{"compound": "NbOF3", "space_group": "Aem2, no. 39", "method": "r2SCAN+rVV10", "electrons per atom (filled shells, Nb 4d)": 2.3, "band centre from the valence band top (filled shells, Nb 4d) [eV]": -3.47, "electrons per atom (filled shells, O 2p)": 4.7, "band centre from the valence band top (filled shells, O 2p) [eV]": -1.78, "electrons per atom (filled shells, F 2p)": 5.5, "band centre from the valence band top (filled shells, F 2p) [eV]": -2.34}
{"compound": "Ni2AgGa", "space_group": "P4/mmm", "method": "r²SCAN", "electrons per atom (filled shells, Ni 3d)": 8.9, "band centre from the Fermi level (filled shells, Ni 3d) [eV]": -1.44, "electrons per atom (filled shells, Ag 4d)": 9.7, "band centre from the Fermi level (filled shells, Ag 4d) [eV]": -5.47, "electrons per atom (filled shells, Ga 4s)": 1.4, "band centre from the Fermi level (filled shells, Ga 4s) [eV]": -6.98}